Simulation summary

r²SCAN+rVV10 run on OH-terminated amorphous SiO2 (4.1 OH nm⁻²), reaction O-[C3H9Si]* + MoCp2H2 → O-MoH(C5H5)2* + [C3H9Si]H (MoCp2H2 = bis(cyclopentadienyl)dihydridomolybdenum) at a full inhibitor layer of (dimethylamino)trimethylsilane (bound by SiMe3(NMe2) + H* → SiC3H9* + C2H7N; 2.8 per nm²), slab cell with a surface area of 1.45 nm² (remark: a spectator ligand has slipped on or left its metal; one patch of a glass that a learned potential made; the slab has a lower form) finished: transition-state Si–H distance (reacting atoms) = 1.66 Å, transition-state Mo–O distance (reacting atoms) = 2.23 Å, transition-state Si–O distance (reacting atoms) = 2.03 Å, transition-state Mo–H distance (reacting atoms) = 1.81 Å
r²SCAN+rVV10 run on clean (111) surface of copper, reaction SiH2I2 → SiHI2* + H* at a full inhibitor layer of butanethiol (bound by BuSH → C4H9S* + ½ H2; 6.1 per nm²), slab cell with a surface area of 1.48 nm² (remark: an unconfirmed saddle; other bonds change too; the inhibitors move aside, over an unknown barrier) finished: transition-state Si–H distance (reacting atoms) = 1.73 Å, transition-state H–Cu distance (reacting atoms) = 2.34 Å